Simulation summary

According to r²SCAN+rVV10, BP on MoSSe (S-Mo-Se from the bottom) in AbA Ca stacking (stacking written from the bottom layer up, anion sites capitalized, lattice mismatch fully accommodated by strain) (remark: not checked against measurements) has a stacking energy relative to AbA Bc of 38.48 meV per unit cell, a vertical distance between the nearest atomic planes of adjacent layers of 3.731 Å, a potential step (top vacuum minus bottom vacuum) of 867.3 mV, an ω_LBM (rigid layers) of 49.4 1/cm and a Δne transferred from the lower to the upper layer of -4.91 ×10¹² cm⁻².